Computed values

Y2Ir12Si7 [P-3] / r2SCAN / bulk modulus 249 GPa
CaLa2Se4 [I-42d] / G0W0 with spin-orbit coupling / calculated band gap 3.02 eV
chromium(II) orthosilicate [Fddd] / r2SCANh / calculated band gap 3.54 eV
senarmontite (antimony(III) oxide) / r2SCAN / magnetic moment 0.00 μB per atom